{"formula": "CaPd₂Ag₁₀", "sg": "Fmmm", "case": "neutral calcium vacancy defect, Ca-rich", "xc": "r2SCAN", "ΔEf [eV]": 3.1}
{"formula": "La₃Cu₃Bi₄", "sg": "I4̄3d", "case": "neutral lanthanum vacancy defect, La-rich", "xc": "r2SCAN+rVV10", "ΔEf [eV]": 4.8}
{"formula": "SrCaO₂", "sg": "R3̄m", "case": "neutral calcium vacancy defect, Ca-rich", "xc": "r2SCAN", "ΔEf [eV]": 8.9}
{"formula": "Mg₂SnSiN₄", "sg": "I4̄2m", "case": "neutral tin vacancy defect, Sn-rich", "xc": "r2SCAN", "ΔEf [eV]": 6.7}
{"formula": "niobium diarsenide", "sg": "C2/m", "case": "neutral arsenic vacancy defect, 4i, frac. coords. 0.14 0 0.53, μ_As at the As-rich limit", "xc": "r2SCAN", "ΔEf [eV]": 2.8}
{"formula": "Fe2MnSi", "sg": "Fm-3m", "case": "neutral Si vacancy, Si-rich", "xc": "r2SCAN", "remark": "ends as Fe on Si's site beside a vacancy of Fe", "ΔEf [eV]": 3.2}
{"formula": "AgMg₂GaS₄", "sg": "I4̄2m", "case": "neutral sulfur vacancy defect, S-rich", "xc": "r2SCAN", "ΔEf [eV]": 3.3}
{"formula": "BaLa₂ZnS₅", "sg": "I4/mcm", "case": "neutral lanthanum vacancy defect, La-rich", "xc": "r2SCAN", "ΔEf [eV]": 8.5}
{"formula": "BaCu(CO₃)F₂", "sg": "Pbcm", "case": "neutral barium vacancy defect, Ba-rich", "xc": "r2SCAN", "ΔEf [eV]": 9.6}
{"formula": "BaIrIn4", "sg": "Pmma", "case": "neutral Ba vacancy, Ba-rich", "xc": "r2SCAN", "ΔEf [eV]": 3.0}
{"formula": "TlIn3F10", "sg": "Pmma", "case": "neutral Tl vacancy, Tl-rich", "xc": "r2SCAN", "ΔEf [eV]": 4.2}
{"formula": "InGa₄Sb₅", "sg": "R3m", "case": "neutral antimony vacancy defect, under Sb-rich growth conditions, 3a site at x = 0, y = 0, z = 0.65", "xc": "r2SCAN+rVV10", "ΔEf [eV]": 1.5}
{"formula": "tetradymite-type Sb₂Te₂Se", "case": "neutral tellurium vacancy defect, Te-rich", "xc": "r2SCAN+rVV10", "ΔEf [eV]": 1.7}
{"formula": "HfZrMnIr", "sg": "F-43m", "case": "neutral Hf vacancy, Hf-rich", "xc": "r2SCAN", "remark": "ends as Mn on Hf's site beside a vacancy of Mn", "ΔEf [eV]": 1.1}
{"formula": "BaW₂TeO₉", "sg": "P2₁", "case": "neutral tellurium vacancy defect, Te-rich", "xc": "r2SCAN", "ΔEf [eV]": 5.3}
{"formula": "Ca4Bi2Te", "sg": "I-42d", "case": "neutral Te vacancy, Te-rich", "xc": "r2SCAN+rVV10", "ΔEf [eV]": 4.4}
{"formula": "In2TeSe2", "sg": "I41md", "case": "neutral Te vacancy, Te-rich", "xc": "r2SCAN+rVV10", "ΔEf [eV]": 1.6}
{"formula": "Zr₅Ge₃", "sg": "P6₃/mcm", "case": "neutral zirconium vacancy defect, Wyckoff 4d, x = 1/3, y = 2/3, z = 0, zirconium-rich growth", "xc": "r2SCAN", "ΔEf [eV]": 2.5}
{"formula": "Ca5Au3", "sg": "I4/mcm", "case": "neutral Au vacancy, site 8h at 0.37 0.87 0, Au-rich", "xc": "r2SCAN", "ΔEf [eV]": 2.1}
{"formula": "InSbS", "sg": "C2/m", "case": "neutral indium vacancy defect, In-rich", "xc": "r2SCAN+rVV10", "ΔEf [eV]": 2.2}
{"formula": "CuPdP₂O₇", "sg": "C2/c", "case": "neutral palladium vacancy defect, Pd-rich", "xc": "r2SCAN", "ΔEf [eV]": 3.0}
{"formula": "lead diselenide", "sg": "I4/mcm", "case": "neutral selenium vacancy defect, Se-rich", "xc": "r2SCAN+rVV10", "ΔEf [eV]": 0.6}
{"formula": "BaPTe₃", "sg": "P2₁/c", "case": "neutral phosphorus vacancy defect, P-rich", "xc": "r2SCAN+rVV10", "ΔEf [eV]": 1.4}
{"formula": "InAl3N4", "sg": "Cm", "case": "neutral N vacancy, site 2a at 0.42 0 0.73, N-rich", "xc": "r2SCAN", "ΔEf [eV]": 3.1}